DFT results

Formula & Space group & System & Method & Remark & Result \\
\hline
reactant complex of the gas-phase oxidative addition Ru(CH3)Cp(CO) + NH3 → RuH(CH3)(NH2)Cp(CO) & - & spin-zero state & ωB97X-D3(BJ) & - & N-H bond length (bond that breaks during the reaction) 1.02 Å; Mayer bond order for the nitrogen–hydrogen bond that undergoes cleavage in the reaction 0.96; Ru–N distance (bond formed in the reaction) 2.15 Å; MBO(Ru–N) for the bond formed during the reaction 0.44; Ru–H distance (bond formed in the reaction) 2.66 Å; MBO(Ru–H) for the bond formed during the reaction 0.02 \\
indium gallium zinc oxide & P2/m, No. 10 & (V_{Ga} + Sn_{Ga}) complex, Ga and Zn ordered in rows, charge -1, spin 1/2, about C1 symmetry, nucleus: O with 2 Ga at 1.88 to 2.21 Å and 2 Zn at 1.98 to 1.99 Å, 2.55 Å from the atom with the most spin & DFT-HSE06 & this charge is never the stable one & smallest-magnitude principal value of the ¹⁷O hyperfine tensor -10.1 MHz; ¹⁷O A-tensor eigenvalue of intermediate magnitude -10.3 MHz; principal component of A(¹⁷O) with the largest absolute value -52.4 MHz; core spin-polarisation contribution to A_iso(¹⁷O) 11.6 MHz \\